| Crystal | Space group | System | Theory | Remark | Result |
|---|---|---|---|---|---|
| rock-salt TiN | Fm-3m | +1.6% uniaxial strain along [111], other dimensions held | PET-OMAD-S (machine-learned potential) | - | strain energy 3.437 meV/atom; stress along the uniaxial loading direction (positive for tension) 7.309 GPa |
| tetragonal Ni₃Fe | I4/mmm, tetragonal | +2.4% biaxial strain in the (001) plane | EAM (force field) | - | strain energy 11.50 meV/atom; average in-plane stress (tensile positive) 6.283 GPa |
| In2PtBi2 | C2/c | +3.6% biaxial strain in the (001) plane | DFT-PBE | - | strain energy 13.80 meV/atom; average in-plane stress (tensile positive) 1.627 GPa |
| InAl3O6 | R3 | +2% biaxial strain in the (0001) plane | DFT-PBEsol | - | strain energy 10.91 meV/atom; average in-plane stress (tensile positive) 9.319 GPa |
| rhombohedral Mn₂CoAgSb₂ | R3m, rhombohedral | -1% uniaxial strain along [11-20] | MACE-MPA-0 (machine-learned potential) | - | strain energy 0.379 meV/atom; stress along the uniaxial loading direction (positive for tension) -0.618 GPa |
| NaInSe2 | R-3m | -1.2% uniaxial strain along [1-100] | DFT-PBEsol | - | strain energy 0.833 meV/atom; stress along the uniaxial loading direction (positive for tension) -0.894 GPa |
| hexagonal Pd₃Ni₃GeSi₂ | P-6, hexagonal | +1.6% biaxial strain in the (0001) plane | PET-OMat-S (machine-learned potential) | - | strain energy 3.091 meV/atom; average in-plane stress (tensile positive) 2.280 GPa |
| rhombohedral Li₈ZrO₆ | R-3, rhombohedral | +1.8% shear strain between [11-20] and [1-100] | DFT-PBEsol | - | strain energy 0.568 meV/atom; shearing stress 1.146 GPa |
| trigonal CaMgTe₂ | P3m1, trigonal | +2.4% biaxial strain in the (0001) plane | DFT-PBEsol | - | strain energy 3.694 meV/atom; average in-plane stress (tensile positive) 0.596 GPa |
| Sc4InN5 | R-3m | +0.8% biaxial strain in the (0001) plane | BLYP | - | strain energy 1.764 meV/atom; average in-plane stress (tensile positive) 3.264 GPa |
| monoclinic Ge₃SiO₈ | P2, monoclinic | +4.5% uniaxial strain along [100], other dimensions held | rigid-ion Morse (force field) | - | strain energy 24.62 meV/atom; stress along the uniaxial loading direction (positive for tension) 18.53 GPa |
| monoclinic Ge₂SiN₄ | Cc, monoclinic | +3% biaxial strain in the (100) plane | PET-MAD-S 1.6 (machine-learned potential) | - | strain energy 25.97 meV/atom; average in-plane stress (tensile positive) 12.76 GPa |
| TiBiFe2O6 | R3 | +2% biaxial strain in the (0001) plane | CHGNet 0.3.0 (machine-learned potential) | - | strain energy 6.084 meV/atom; average in-plane stress (tensile positive) 4.012 GPa |
| cubic BaSnO3 | Pm-3m | -2% biaxial strain in the (111) plane | DFT-PBEsol | - | strain energy 11.82 meV/atom; average in-plane stress (tensile positive) -6.757 GPa |
| trigonal molybdenum sulfoselenide | P-3m1, trigonal | +3.6% biaxial strain in the (0001) plane, other dimensions held | GFN1-xTB (tight binding) | doubtful: it relaxed to a cell whose proportions differ from the given one's by over 8% | strain energy 25.06 meV/atom; average in-plane stress (tensile positive) 5.459 GPa |
| orthorhombic Ni₂GeSi | Pmn2₁, orthorhombic | +1% uniaxial strain along [100] | PET-OMAD-S (machine-learned potential) | - | strain energy 0.199 meV/atom; stress along the uniaxial loading direction (positive for tension) 0.531 GPa |
| hexagonal indium(II) telluride | P-6m2, hexagonal | +1.5% biaxial strain in the (0001) plane | PBE+D3(BJ) | - | strain energy 2.283 meV/atom; average in-plane stress (tensile positive) 0.727 GPa |
| BaYbPBr | R3m | -1.2% uniaxial strain along [0001] | PET-OMat-S (machine-learned potential) | doubtful: it relaxed to a cell whose proportions differ from the given one's by over 8% | strain energy 0.310 meV/atom; stress along the uniaxial loading direction (positive for tension) -0.312 GPa |
| CoNi2Si6 | Immm | +2% uniaxial strain along [010] | PET-MAD-S 1.6 (machine-learned potential) | - | strain energy 2.713 meV/atom; stress along the uniaxial loading direction (positive for tension) 3.342 GPa |
| trigonal Cd₃Hg₃Be₅ZnS₁₂ | P31m, trigonal | -3% biaxial strain in the (0001) plane | MACE-MPA-0 (machine-learned potential) | - | strain energy 11.45 meV/atom; average in-plane stress (tensile positive) -3.108 GPa |
| Co6PtNi | P-6m2 | +2% uniaxial strain along [11-20], other dimensions held | DFT-PBEsol | doubtful | strain energy 4.758 meV/atom |
| 2H-carborundum | P6₃mc, hexagonal | +1.5% biaxial strain in the (10-10) plane, other dimensions held | GFN1-xTB (tight binding) | - | strain energy 7.848 meV/atom; average in-plane stress (tensile positive) 7.200 GPa |
| tetragonal hafnium zirconate | P-4m2, tetragonal | +0.5% biaxial strain in the (001) plane | DFT-PBEsol | - | strain energy 0.868 meV/atom; average in-plane stress (tensile positive) 2.920 GPa |
| hexagonal NiPt | P-6m2, hexagonal | +2.4% uniaxial strain along [0001] | DFT (LDA) | doubtful | strain energy 6.425 meV/atom |
| rhombohedral SrCu₂Ga | R-3m, rhombohedral | +1% uniaxial strain along [0001] | PET-MAD-S 1.6 (machine-learned potential) | - | strain energy 0.379 meV/atom; stress along the uniaxial loading direction (positive for tension) 0.525 GPa |
| orthorhombic LiRh₃ | Imm2, orthorhombic | -0.8% biaxial strain in the (100) plane | PET-MAD-S 1.6 (machine-learned potential) | - | strain energy 1.722 meV/atom; average in-plane stress (tensile positive) -2.627 GPa |
| monoclinic Pt₃PdGeSi₃ | Pm, monoclinic | -1.5% biaxial strain in the (100) plane | SevenNet-0 (machine-learned potential) | - | strain energy 3.049 meV/atom; average in-plane stress (tensile positive) -2.050 GPa |
| GaSbBr₆ | - | free-standing 2D crystal, +1.5% biaxial strain in its plane | DFT-PBE | - | strain energy 1.543 meV/atom; average in-plane stress σ2D (+ tensile, − compressive) 0.354 N/m |
| ZrO2 | P42/nmc | +1.5% uniaxial strain along [001] | PET-OMat-S (machine-learned potential) | - | strain energy 1.897 meV/atom; stress along the uniaxial loading direction (positive for tension) 3.397 GPa |
| orthorhombic Hf₂SnSiO₈ | Cmm2, orthorhombic | +1.5% biaxial strain in the (010) plane, other dimensions held | DFT-PBE | doubtful | strain energy 8.067 meV/atom |
| ZnGeO3 | C2/c | +2.4% uniaxial strain along [001] | DFT-PBE | - | strain energy 1.465 meV/atom; stress along the uniaxial loading direction (positive for tension) 1.826 GPa |
| cobalt dichloride | - | free-standing 2D crystal, +2% uniaxial strain in its plane, at right angles to a shortest lattice vector, other dimensions held | MACE-MPA-0 (machine-learned potential) | - | strain energy 1.872 meV/atom; 2D uniaxial stress σ (positive in tension) 0.821 N/m |